According to r²SCAN+rVV10 with HSE06 band edges, Fm-3m NaF(100) on Fm-3m CaS(100) has a valence-band edge of NaF above that of CaS of -4.22 eV and a conduction-band edge of NaF above that of CaS of 1.22 eV.